Formula, Space group, Functional, Incompressibility [GPa]
Bi1 Na1, P4/mmm, r2SCAN+rVV10, 34
B2 Be1 O4, Cc, r²SCAN, 245
Tl2PbIn2Te3, I4cm, r2SCAN+rVV10, 32
beta-diniobium carbide, P-31m, r²SCAN, 251
MgMo2O7, C2, r²SCAN, 48
Cu5 F21 Li3 Na3, P321, r2SCAN+U, 59
C1 Mg1 N2 Zr2, P-3m1, r²SCAN, 199
Co5 Fe2 Ga1, P4/mmm, GGA-PBEsol, 215
Co3 Fe4 Ga1, P4/mbm, r²SCAN, 181
Li6Ni2CuN3, C2/m, r²SCAN, 82
TlBiO4, P2/c, r²SCAN, 115
Ga3 S6 Ti1, P-31m, r2SCAN+rVV10, 41
B1 Ru3 Ta1, Pm-3m, r²SCAN, 295
Sn4GeS10, R-3m, r2SCAN+rVV10, 22
ordered ZrI1.5Br0.5, Pmn2_1, r2SCAN+rVV10, 27
Fe1 Ir1, P-6m2, r²SCAN, 251
Ni4Co4RhS8, F-43m, r²SCAN, 91
Cu8Cr4Ge7O24, P2/m, r2SCAN+U, 174
Ti13Ga3B20, Pmmm, r²SCAN, 220
hexagonal manganese antimonide, -, r²SCAN, 54
Mn5Fe2S8, P2, r²SCAN, 48
As2 Ga2 Mg1, R-3m, r2SCAN+rVV10, 68
Fe1 N1 Sr1, Cmcm, r²SCAN, 57
In1 Nb2 O6, C2/m, r²SCAN, 86